Calculations on Sr3P14 (12-1) (P21/c) with r2SCAN meta-GGA (remark: perhaps lowered by a distortion) yield an E_surf of 0.4 J m⁻².
Calculations on La4Rh2Br3 (R-3m) (temperature: 300) with r²SCAN+D4 yield a four-phonon scattering fraction for heat-carrying modes at 300 K from the Boltzmann transport equation with r2SCAN of 10.6 % and a thermal-conductivity-weighted median phonon mean free path at 300 K from r2SCAN BTE calculations of 9.8 nm.
Calculations on Y2GaS (Cmcm) with r²SCAN+rVV10 yield a magnetic moment of 0.0 Bohr magnetons per atom.
With HSE06 with spin-orbit coupling, we obtain for rhombohedral Sb2Te3 (R-3m) an E_inv (HSE06, negative for inverted bands) of -0.35 eV, an energy gap Eg from HSE06 with spin-orbit interaction of 0.19 eV and a topological energy gap from the HSE06 hybrid functional of 0.00 eV.
Calculations on SnP2Se6 (R3) with Boltzmann equation in r²SCAN+rVV10 (remark: relaxed again to a c axis 10% shorter than its try's) yield a r2SCAN BTE coherent share of κ_lat at 300 K of 3.01 %, an anisotropy factor κ_lat(max)/κ_lat(min) at T = 300 K from the BTE with the r2SCAN meta-GGA of 3.61, a r2SCAN BTE phonon thermal conductivity κph in the direction of poorest heat conduction at 300 K of 0.80 W m-1 K-1, a r2SCAN BTE mode-averaged phonon linewidth normalized by frequency at 300 K of 1.53 % and a κl,avg (300 K, phonon BTE, r2SCAN) of 2.19 W m-1 K-1.
With HSE06 hybrid DFT, we obtain for stannite CuZn2InS4 a BTE-calculated κ_latt in the direction of easiest heat flow at 300 K (DFT-HSE06) of 13.53 W m-1 K-1.
Calculations on MgBe2Se3 (Cmc21) (temperature: 300) with r²SCAN+rVV10 yield a maximum directional lattice thermal conductivity at 300 K from the Boltzmann transport equation with r2SCAN of 20.57 W m-1 K-1, an isotopically pure average lattice thermal conductivity at 300 K (r2SCAN, BTE) of 22.03 W m-1 K-1, a four-phonon scattering fraction for heat-carrying modes at 300 K from the Boltzmann transport equation with r2SCAN of 6.8 %, a thermal-conductivity-weighted median phonon mean free path at 300 K from r2SCAN BTE calculations of 166.7 nm, a lattice thermal conductivity κa at 300 K from r2SCAN BTE calculations of 18.11 W m-1 K-1 and a lattice thermal conductivity along the b axis at 300 K (BTE, r2SCAN) of 20.28 W m-1 K-1.
Calculations on orthorhombic Sr2Si (Pnma) with HSE06 hybrid DFT yield a calculated direct band gap of 0.79 eV and a calculated band gap with SOC of 0.79 eV.